Simulation summary

Q: What does optB88-vdW//rev-vdW-DF2 give for the reaction Ru(CH2CHCH2)2(cod)* → Ru(CH2CHCH2)(cod)* + CH2CHCH2* on Ru(0001) precovered with 7.5 NH per nm² (1.59 nm² cell, cod: 1,5-cyclooctadiene) (remark: the same calculation in rev-vdW-DF2 missed its lab check on clean surfaces' barriers; the layer has a lower arrangement that the search missed)?
A: The activation barrier relative to the adsorbed reactant is 1.32 eV and the apparent activation energy relative to the gas-phase reactant is 0.26 eV.